Simulation summary

Q: What does r2SCAN+D3(BJ)-ATM give for monoclinic La₆N₂O₂Se₃S [#8] (remark: doubtful: it includes the strain energy of another functional's geometry)?
A: The mixing energy relative to La₃NOS₂ and La₃NOSe₂ in the C2/m structure is 8.825 meV/atom.